DFT results

DFT (r2SCAN) run on AgBiTa4O12 (space group P-1) finished: calculated E_gap = 2.82 eV